DFT results

1. tetragonal BaSrZrTiO6 (No. 129): GGA-PBEsol heat of formation -3.30 eV atom⁻¹
2. cubic Au3Cu (No. 221), biaxial ε_∥ = +0.5%, (001) plane: PBEsol+D3(BJ) (remark: doubtful) mean density of states in a window of roughly ±0.2 eV centred on E_F 0.236 states/eV per atom
3. tetragonal AlSb (No. 119): HSEsol computed band-gap energy 0.00 eV; vs experiment: AlSb (phase not stated): band gap = 1.6 eV (indirect, conduction minimum near X)
4. Pd (Fm-3m), +2% biaxial strain in the (001) plane: GGA-PBEsol ρ_calc 12.05 g/cm³, mean NN distance 2.726 Å, distance from palladium to the closest atom in its first coordination shell 2.726 Å, longest Pd bond length in the first coordination shell 2.795 Å, out-of-plane strain normal to (001) -3.063 %; vs experiment: unstrained Pd (Fm-3m): density = 12.02 g/cm³ (wrought metal)